With r2SCAN, we obtain for AlVO4 (#216) a mean electron effective mass of 3.45 m_e.